{"compound": "RhScO3", "space_group": "R-3, #148", "method": "DD-RSH-CAM with spin-orbit coupling", "theoretical bandgap energy [eV]": 4.4}